ωB97M-V without VV10//ωB97X-D3(BJ) gives gaseous CoBr(CO)2 (name: bromodicarbonylcobalt) a molecular dipole moment of 4.45 D.
ωB97M-V without VV10//ωB97X-D3(BJ) predicts that gaseous CHF=CH (name: 2-fluorovinyl radical) has a molecular dipole moment of 0.98 D.
scalar-relativistic r2SCAN gives an isolated pair of neutral N and Rb atoms (lowest electronic state found, positive if the Rb end is positive) an electric dipole moment μ(r = 1 Å) of 1.91 D, an electric dipole moment μ(r = 1.1 Å) of 2.89 D, an electric dipole moment μ(r = 1.2 Å) of 3.69 D, an electric dipole moment μ(r = 1.3 Å) of 4.31 D, an electric dipole moment μ(r = 1.4 Å) of 4.79 D and an electric dipole moment μ(r = 1.5 Å) of 5.20 D.
scalar-relativistic r2SCAN predicts that the He–Ge pair (neutral atoms, isolated) (most stable electronic state found, plus sign indicates excess positive charge on the Ge side) has an electric dipole moment μ(r = 0.07 Å) of -0.74 D, an electric dipole moment μ(r = 0.1 Å) of -0.64 D, an electric dipole moment μ(r = 0.125 Å) of -0.56 D, an electric dipole moment μ(r = 0.15 Å) of -0.56 D, an electric dipole moment μ(r = 0.2 Å) of -0.68 D and an electric dipole moment μ(r = 0.25 Å) of -0.84 D.
ωB97M-V without VV10//ωB97X-D3(BJ) gives gaseous MoMeCl3 (name: trichloro(methyl)molybdenum) a molecular dipole moment of 1.51 D.
PBE0-D3(BJ) gives gaseous CdMe a dipole moment μ of 0.07 D, an energy of the highest occupied molecular orbital of -5.01 eV, a calculated HOMO–LUMO gap of 2.76 eV, a zero-point energy (ZPE) of 89.0 kJ mol⁻¹, a S°_298 of 264 J/(mol K) and a strongest infrared absorption peak, harmonic wavenumber of 1044 cm-1.
ωB97M-V without VV10//ωB97X-D3(BJ) predicts that gaseous Ru(C4H6) (name: (butadiene)ruthenium) has a molecular dipole moment of 2.31 D.
PBE0-D3(BJ) gives gaseous InCpCl2 a dipole moment μ of 3.03 D, an energy of the highest occupied molecular orbital of -7.33 eV, a calculated HOMO–LUMO gap of 5.19 eV, a zero-point energy (ZPE) of 223.5 kJ mol⁻¹, a S°_298 of 411 J/(mol K) and a strongest infrared absorption peak, harmonic wavenumber of 787 cm-1.
scalar-relativistic r2SCAN predicts that the K–Ga pair (neutral atoms, isolated) (most stable electronic state found, plus sign indicates excess positive charge on the Ga side) has an electric dipole moment μ(r = 0.2 Å) of 0.33 D, an electric dipole moment μ(r = 0.25 Å) of 0.08 D, an electric dipole moment μ(r = 0.3 Å) of -1.54 D, an electric dipole moment μ(r = 0.35 Å) of -3.07 D, an electric dipole moment μ(r = 0.4 Å) of -4.96 D and an electric dipole moment μ(r = 0.45 Å) of -6.40 D.
scalar-relativistic r2SCAN predicts that the Mn–Au pair (neutral atoms, isolated) (most stable electronic state found, plus sign indicates excess positive charge on the Au side) has an electric dipole moment μ(r = 0.3 Å) of -0.09 D, an electric dipole moment μ(r = 0.35 Å) of -0.74 D, an electric dipole moment μ(r = 0.4 Å) of -0.20 D, an electric dipole moment μ(r = 0.45 Å) of 0.65 D, an electric dipole moment μ(r = 0.5 Å) of 2.94 D and an electric dipole moment μ(r = 0.6 Å) of -1.50 D.
ωB97X-D3(BJ) predicts that gaseous BF3 has a molecular dipole moment of 0.00 D.
scalar-relativistic r2SCAN gives the Al–Si pair (neutral atoms, isolated) (most stable electronic state found, plus sign indicates excess positive charge on the Si side) an electric dipole moment μ(r = 0.9 Å) of -0.79 D, an electric dipole moment μ(r = 1 Å) of -0.85 D, an electric dipole moment μ(r = 1.1 Å) of -0.92 D, an electric dipole moment μ(r = 1.2 Å) of -1.02 D, an electric dipole moment μ(r = 1.3 Å) of -0.67 D and an electric dipole moment μ(r = 1.4 Å) of -0.90 D.